{"compound": "Th4AuBi2As", "space_group": "P4/mmm, no. 123", "method": "r2SCAN+rVV10", "calculated density [g cm⁻³]": 10.91, "cohesive energy [eV/atom]": 5.50, "N(E_F) [per eV per atom]": 0.795}
{"compound": "NaAgPdSe2", "space_group": "Cmc21", "method": "r2SCAN+rVV10", "calculated density [g cm⁻³]": 6.43, "formation energy with respect to competing phases [meV/atom]": 25, "cohesive energy [eV/atom]": 3.40}
{"compound": "Y3InN4", "space_group": "Cmmm", "method": "DFT (r2SCAN)", "calculated density [g cm⁻³]": 6.40, "formation energy with respect to competing phases [meV/atom]": 56, "cohesive energy [eV/atom]": 5.68}
{"compound": "MgAu2S2", "space_group": "P3121", "method": "r2SCAN+rVV10", "calculated density [g cm⁻³]": 7.33, "formation energy with respect to competing phases [meV/atom]": 70, "cohesive energy [eV/atom]": 3.76}
{"compound": "MgSO3·5H2O", "space_group": "P1, no. 1", "method": "r2SCAN+rVV10", "calculated density [g cm⁻³]": 1.83, "formation energy with respect to competing phases [meV/atom]": 44, "cohesive energy [eV/atom]": 3.86}
{"compound": "InZr3N5", "space_group": "Cm", "method": "DFT (r2SCAN)", "calculated density [g cm⁻³]": 6.04, "formation energy with respect to competing phases [meV/atom]": 102, "cohesive energy [eV/atom]": 6.15}
{"compound": "TbTiVN4", "space_group": "Pnma, no. 62", "method": "DFT (r2SCAN)", "calculated density [g cm⁻³]": 6.90, "formation energy with respect to competing phases [meV/atom]": 112}
{"compound": "Ti3VFe4Sb4", "space_group": "I-42m, no. 121", "method": "DFT (r2SCAN)", "calculated density [g cm⁻³]": 7.08, "formation energy with respect to competing phases [meV/atom]": 36, "cohesive energy [eV/atom]": 4.27, "N(E_F) [per eV per atom]": 0.49}
{"compound": "Cu2O3", "space_group": "R-3c, no. 167", "method": "r2SCAN+U", "calculated density [g cm⁻³]": 6.18, "formation energy with respect to competing phases [meV/atom]": 168}
{"compound": "Al2MoSe4", "space_group": "C2/c, no. 15", "method": "r2SCAN+rVV10", "calculated density [g cm⁻³]": 4.42, "formation energy with respect to competing phases [meV/atom]": 140, "cohesive energy [eV/atom]": 4.21}
{"compound": "MgTa2N4", "space_group": "Pnma, no. 62", "method": "DFT (r2SCAN)", "calculated density [g cm⁻³]": 9.39, "formation energy with respect to competing phases [meV/atom]": 131, "cohesive energy [eV/atom]": 6.42}
{"compound": "Y2PtP2S", "space_group": "P21/m, no. 11", "method": "r2SCAN+rVV10", "calculated density [g cm⁻³]": 6.47, "formation energy with respect to competing phases [meV/atom]": 203, "cohesive energy [eV/atom]": 5.70, "N(E_F) [per eV per atom]": 0.02}
{"compound": "Ba2Sr4Pb2NF", "space_group": "Cmmm", "method": "r2SCAN+rVV10", "calculated density [g cm⁻³]": 5.87, "formation energy with respect to competing phases [meV/atom]": 45, "cohesive energy [eV/atom]": 3.71, "N(E_F) [per eV per atom]": 0.01}
{"compound": "(BF3)(PF3)", "space_group": "Pna21, no. 33", "method": "r2SCAN+rVV10", "calculated density [g cm⁻³]": 2.25, "formation energy with respect to competing phases [meV/atom]": 21, "cohesive energy [eV/atom]": 4.65}
{"compound": "CaAlC2", "space_group": "P1, no. 1", "method": "r2SCAN+rVV10", "calculated density [g cm⁻³]": 2.88, "formation energy with respect to competing phases [meV/atom]": 63, "cohesive energy [eV/atom]": 5.61}
{"compound": "AlTi3O6", "space_group": "P2/c, no. 13", "method": "DFT (r2SCAN)", "calculated density [g cm⁻³]": 4.48, "cohesive energy [eV/atom]": 6.63, "N(E_F) [per eV per atom]": 0.149}
{"compound": "TbMn4Fe8", "space_group": "Fmm2, no. 42", "method": "DFT (r2SCAN)", "calculated density [g cm⁻³]": 7.62, "formation energy with respect to competing phases [meV/atom]": 61, "N(E_F) [per eV per atom]": 0.69}
{"compound": "NbCo2P3", "space_group": "P-6m2, no. 187", "method": "r2SCAN+rVV10", "calculated density [g cm⁻³]": 6.45, "cohesive energy [eV/atom]": 5.24, "N(E_F) [per eV per atom]": 0.56}
{"compound": "FeCoAl2", "space_group": "P4/mmm, no. 123", "method": "DFT (r2SCAN)", "calculated density [g cm⁻³]": 5.88, "formation energy with respect to competing phases [meV/atom]": 15, "cohesive energy [eV/atom]": 4.52, "N(E_F) [per eV per atom]": 0.26}
{"compound": "Cs2RbScF6", "space_group": "Fm-3m, no. 225", "method": "DFT (r2SCAN)", "calculated density [g cm⁻³]": 4.12, "formation energy with respect to competing phases [meV/atom]": -21, "cohesive energy [eV/atom]": 4.71}
{"compound": "Sr3MnO5", "space_group": "P4/mmm, no. 123", "method": "r2SCAN+U", "calculated density [g cm⁻³]": 5.28, "formation energy with respect to competing phases [meV/atom]": 31}
{"compound": "Sr2SnWO6", "space_group": "P21, no. 4", "method": "DFT (r2SCAN)", "calculated density [g cm⁻³]": 6.18, "formation energy with respect to competing phases [meV/atom]": 72, "cohesive energy [eV/atom]": 5.79}
{"compound": "BiMoO3", "space_group": "P21/c, no. 14", "method": "r2SCAN+rVV10", "calculated density [g cm⁻³]": 8.09, "formation energy with respect to competing phases [meV/atom]": 58, "cohesive energy [eV/atom]": 5.14, "N(E_F) [per eV per atom]": 0.30}
{"compound": "Cu(C10H10N4)(NO3)2", "space_group": "P-1, no. 2", "method": "r2SCAN+rVV10", "calculated density [g cm⁻³]": 1.80, "formation energy with respect to competing phases [meV/atom]": 442, "cohesive energy [eV/atom]": 4.71}